Q: What does DD-PBE0 on HSE06 geometries give for an As-for-Ga substitution in beta-Ga₂O₃ (charge +1, spin 1/2, on the Ga site with 4 O at a mean 1.84 Å, about Cs symmetry, nucleus: O with 1 As at 1.80 Å and 2 Ga at 1.96 Å, 1.8 Å from the atom with the most spin) (remark: this charge is never the stable one)?
A: The isotropic part of the ¹⁷O hyperfine tensor is -160 MHz, the A_dip(¹⁷O) (A∥ = A_iso + 2A_dip) is -33.2 MHz and the spin density integrated over the atom's Voronoi cell is 0.191 electrons.

Task: estimate the DD-PBE0 on HSE06 geometries result for the Sc–B complex (Sc_{Mg}–B_{Mg}) in rock-salt MgO (charge -1, spin 1/2, about Cs symmetry, nucleus: O with 5 Mg at 1.96 to 2.06 Å, 2.73 Å from the atom with the most spin, mean of 2 alike).
Answer: isotropic part of the ¹⁷O hyperfine tensor -39.2 MHz, A_dip(¹⁷O) (A∥ = A_iso + 2A_dip) -4.67 MHz, oxygen-17 quadrupole coupling constant (QCC) 1.56 MHz and spin density integrated over the atom's Voronoi cell 0.039 electrons

Q: What does r2SCAN on HSE06 geometries give for the O–O complex (Oᵢ–Oᵢ) in o-HfO₂ [Pca2₁] (charge +1, spin 1/2, about C1 symmetry, nucleus: O with 3 Hf at 2.06 to 2.18 Å, 3.36 Å from the atom with the most spin) (remark: this charge is never the stable one; the electron may be partly the host's own; in a test radical the isotropic part was over 25% off the all-electron value)?
A: The isotropic part of the ¹⁷O hyperfine tensor is -4.73 MHz and the A_dip(¹⁷O) (A∥ = A_iso + 2A_dip) is -4.08 MHz.

Q: What does DD-PBE0 on HSE06 geometries give for La on Al's site next to a vacancy of O in α-Al2O3 [R-3c] (charge +1, spin 1/2, about C1 symmetry, nucleus: O with 4 Al at 1.92 to 2.00 Å, 4.25 Å from the atom with the most spin)?
A: The isotropic part of the ¹⁷O hyperfine tensor is -17.7 MHz, the A_dip(¹⁷O) (A∥ = A_iso + 2A_dip) is -2.87 MHz, the oxygen-17 quadrupole coupling constant (QCC) is 2.94 MHz and the spin density integrated over the atom's Voronoi cell is 0.023 electrons.